r2SCAN run on YCu3Ga2 in P63/mmc finished: energy of formation = -0.4 eV per atom
r2SCAN run on Na2PdNpO6 in R-3 finished: energy of formation = -2.0 eV per atom
r2SCAN run on YFe2SiP in I4mm finished: energy of formation = -0.7 eV per atom
r2SCAN run on tau-Mo2Co21B6 finished: energy of formation = -0.1 eV per atom
r2SCAN+U run on CdCoTeO6 in P-31c finished: energy of formation = -1.2 eV per atom
r2SCAN run on MgFeRhPd in F-43m finished: energy of formation = -0.4 eV per atom
r2SCAN+U run on MgMnGe2O6 in C2/c finished: energy of formation = -2.2 eV per atom
r2SCAN run on zeta-MnZn13 finished: energy of formation = 0.0 eV per atom
r2SCAN+U run on LiSr3MoO6 in C2/c finished: energy of formation = -2.7 eV per atom
r2SCAN run on Cs2CeCu3F12 in R-3m finished: energy of formation = -2.7 eV per atom
r2SCAN run on K3LiAuO4 in C2/c finished: energy of formation = -1.2 eV per atom
r2SCAN+rVV10 run on Tl3PrY2Se6 in C2/m finished: energy of formation = -1.6 eV per atom